{"formula": "CrTi₂TaC₄", "sg": "Cmmm, no. 65", "xc": "PBE", "volume [Å³ per atom]": 10.1}
{"formula": "MgSbF₅", "sg": "P2₁/c, no. 14", "case": "(010) plane strained biaxially by -0.8%", "xc": "PET-MAD-S 1.6 (machine-learned potential)", "volume [Å³ per atom]": 13.5}
{"formula": "MoZn₇", "sg": "Fm-3m, no. 225", "xc": "WC", "D(E) averaged from about 0.2 eV below to about 0.2 eV above E_F [states/eV per atom]": 0.298}
{"formula": "VPtTe4", "sg": "P2/m", "case": "at 6 GPa", "xc": "PET-OMat-S (machine-learned potential)", "volume [Å³ per atom]": 23.8}